Calculated properties

Within r2SCAN+U+rVV10 shifted to the HSE06 gap, AsCl6MnRb [P312] is found to have a long-wavelength limit of the optical refractive index n_∞ of 1.87, a clamped-ion dielectric permittivity ε(∞) of 3.51, a RI at 589 nm of 1.94, a double refraction at long wavelengths of 0.033, a birefringence at a wavelength of 589 nm of 0.042 and an Abbe's number of 19.
Within r2SCAN shifted to the HSE06 gap, F12HI2K [I4/mcm] is found to have a long-wavelength limit of the optical refractive index n_∞ of 1.52, a clamped-ion dielectric permittivity ε(∞) of 2.32, a RI at 589 nm of 1.54, a double refraction at long wavelengths of 0.063, a birefringence at a wavelength of 589 nm of 0.067 and an Abbe's number of 45.
Within r2SCAN+rVV10 shifted to the HSE06 gap, RbPu2Cl7 [Cmmm] is found to have a long-wavelength limit of the optical refractive index n_∞ of 1.69, a clamped-ion dielectric permittivity ε(∞) of 2.86, a RI at 589 nm of 1.71, a double refraction at long wavelengths of 0.028, a birefringence at a wavelength of 589 nm of 0.033 and an Abbe's number of 38. As measured, RbPu2Cl7 (phase not stated) has a refractive index of 1.8 (at 589 nm).
Cl5CsMnTl2 [I4/mcm] was studied in r2SCAN+U+rVV10 shifted to the HSE06 gap, where its long-wavelength limit of the optical refractive index n_∞ equals 1.91, its clamped-ion dielectric permittivity ε(∞) equals 3.64, its RI at 589 nm equals 1.96, its double refraction at long wavelengths equals 0.027, its birefringence at a wavelength of 589 nm equals 0.033 and its Abbe's number equals 25.